PBEsol run on KRb3Cl4F4 in Amm2 finished: bulk modulus B_0 = 22 GPa
PET-MAD-S 1.6 (machine-learned potential) run on ZrPdGeSi in Pmn2₁, orthorhombic finished: bulk modulus B_0 = 131 GPa